DFT results

| compound | space group | case | functional | remark | result |
|---|---|---|---|---|---|
| tetragonal intermetallic Sc$_{4}$ZrPd$_{5}$(110) | No. 123 | 9.1 Å slab | MACE-MPA-0 (machine-learned potential) | - | E$_{surf}$ 1.08 J/m^2 |
| orthorhombic intermetallic Ir$_{6}$CoGa$_{5}$(001) | No. 71 | 12.7 Å slab | MACE-MPA-0 (machine-learned potential) | - | E$_{surf}$ 1.26 J/m^2 |
| monoclinic intermetallic Ni$_{2}$Al$_{5}$(001) | No. 15 | 13.2 Å slab | HSE06 | doubtful: it includes the strain energy of another functional's geometry | E$_{surf}$ 1.74 J/m^2 |
| tetragonal intermetallic Ir$_{2}$Ni(001) | No. 139 | 5.4 Å slab | vdW-DF-C09 | - | density of states within about 0.2 eV of the Fermi energy 1.587 states/eV per atom |
| orthorhombic intermetallic Pd$_{4}$Au$_{5}$(010) | No. 71 | 8.5 Å slab | r2SCAN | - | density of states within about 0.2 eV of the Fermi energy 0.766 states/eV per atom |
| monoclinic AlGa$_{5}$N$_{3}$P$_{3}$ | No. 8 | neutral interstitial H (H$_{i}$), vs. pure elements, 36 atoms/cell | r2SCAN | - | E$_{f}$ 1.86 eV |
| α-ThSi2-type LaGe2 | I41/amd | Si substituting for Ge, 1 in 20 | r2SCAN | - | energy of substitution 0.13 eV |
| CdI2-type NiO$_{2}$ | - | Au incorporated on the Ni sublattice (Au$_{Ni}$), 1 out of 9 | rVV10 | - | energy of substitution 3.54 eV |
| monoclinic Al$_{2}$In$_{3}$N$_{3}$P$_{2}$(010) | No. 8 | 5.4 Å slab | PBEsol | - | EA 4.44 eV |
| TiPt9Pd2 | P4/mmm | - | LDA | - | density of states within about 0.4 eV of the Fermi energy 1.154 states/eV per atom |
| Cd6S5Se | R3 | neutral S vacancy (site 3 of 3), 24-atom cell, from the pure elements | PBEsol | - | E$_{f}$ 2.86 eV |
| tetragonal copper mercury gallium telluride CuHg$_{2}$GaTe$_{4}$ | No. 121 | P incorporated on the Te sublattice (P$_{Te}$), 1 out of 16 | LDA | doubtful: it includes the strain energy of another functional's geometry | energy of substitution 0.47 eV |